Calculated properties

Compound; Space group; Functional; Result
Ga₄SnSb₂Se; I4̄2m, no. 121; an independent-particle absorption spectrum (r2SCAN, shifted to G0W0's gap); "theoretical absorption onset relative to the band gap 0.18 eV; optical birefringence at 589 nm 0.061; refractive index n (λ = 589 nm) 4.14"
ordered Mg₀.₂₅Zn₀.₇₅Se; I4̄2m, no. 121; an independent-particle absorption spectrum (r2SCAN+rVV10, shifted to G0W0's gap); theoretical absorption onset relative to the band gap 0.02 eV
Ca₅Al₂As₆; Pbam, no. 55; an independent-particle absorption spectrum (r2SCAN, shifted to r2SCAN+rVV10's gap); theoretical absorption onset relative to the band gap 0.58 eV
AgMgGaSe₃; Cm, no. 8; an independent-particle absorption spectrum (r2SCAN+rVV10, shifted to HSE06's gap); "theoretical absorption onset relative to the band gap 0.19 eV; optical birefringence at 589 nm 0.440; refractive index n (λ = 589 nm) 2.64"